First-principles data

compound & system & functional & remark & molecular adsorption energy (negative if bound) [eV] \\
\hline
SiOCH model surface of methylated a-SiO₂ (2.8 Si-CH₃/nm², 1.4 OH/nm²) & tricarbonyl(1,3-cyclohexadiene)ruthenium adsorbed on a full inhibitor layer of (dimethylamino)trimethylsilane (bound by SiMe3(NMe2) + H* → SiC3H9* + C2H7N; 0.7 per nm²), 1.45 nm² surface unit cell & HSE06-D3(BJ)//r2SCAN+rVV10 & not checked against measurements; one patch of a glass that a learned potential made; the slab may have a lower form & -0.70 \\
amorphous Si₃N₄, surface groups: 4.3 NH₂/nm² + 4.3 NH/nm² & trimethoxy(propyl)silane adsorbed, 1.16 nm² surface unit cell & rev-vdW-DF2//r2SCAN+rVV10 & not checked against measurements; one patch of a glass that a learned potential made; the slab has a lower form & -0.81 \\
bare W(110) & tetrakis(dimethylamido)hafnium adsorbed on a full inhibitor layer of ethanol (bound by EtOH → C2H5O* + ½ H2; 6.7 per nm²), 1.48 nm² cell & rev-vdW-DF2//r2SCAN+rVV10 & not checked against measurements & -0.61 \\
bare (0001) face of ruthenium & (ethylcyclopentadienyl)(pyrrolyl)ruthenium adsorbed on a full inhibitor layer of (dimethylamino)trimethylsilane (bound by SiMe3(NMe2) → SiC5H14N* + ½ H2; 1.9 per nm²), 1.57 nm² surface unit cell & r2SCAN+rVV10 & not checked against measurements & -0.72 \\
bare (110) face of molybdenum & diethylzinc adsorbed on a full inhibitor layer of aniline (bound by aniline → C6H6N* + ½ H2; 2.6 per nm²), 1.54 nm² surface unit cell & optB88-vdW//r2SCAN+rVV10 & not checked against measurements; its electronic state is in doubt & -0.70 \\
TiN (100), bare & pentanenitrile adsorbed, 1.16 nm² surface unit cell & optB88-vdW//r2SCAN+rVV10 & not checked against measurements & -1.05 \\
amorphous InGaZnO₄ with 6.9 OH per 100 Å² of surface & tricarbonyl(trimethylenemethane)ruthenium adsorbed, 1.16 nm² surface unit cell & rev-vdW-DF2//r2SCAN+rVV10 & not checked against measurements; one patch of a glass that a learned potential made; the slab has a lower form & -0.71 \\